First-principles data

## MoTaAsSb (No. 44)
PBEsol+DMFT results
calculated band gap: 0.0 eV

## SnGe5Pb2 (No. 25), -2.25% uniaxial strain along [001]
rSCAN results
calculated band gap: 0.0 eV

## high-pressure cubic PdF2
HSE06 results
calculated band gap: 0.0 eV

## Sn2CaSrO6 (No. 123)
HSE06 results
remark: doubtful: two programs disagree under PBEsol
calculated band gap: 3.4 eV

## SnCdSSe (No. 25), on the lattice of PbSnSSe
LDA results
calculated band gap: 0.0 eV

## InCu4Cd (No. 216)
r²SCAN results
calculated band gap: 0.0 eV

## Al5NiAgRh (No. 156)
HSE06 results
calculated band gap: 0.0 eV

## InGaAlSb3 (I4mm)
r²SCAN results
calculated band gap: 0.0 eV

## AlZr3N (No. 63), +3% uniaxial strain along [001]
HSEsol results
calculated band gap: 0.0 eV

## CoCu2S3 (No. 59), +0.5% uniaxial strain along [001]
LDA results
calculated band gap: 0.0 eV

## ZnCu2SiS2Se2 (No. 42)
r²SCAN results
calculated band gap: 1.2 eV

## CdHg4Se5 (I-4)
LDA results
calculated band gap: 0.0 eV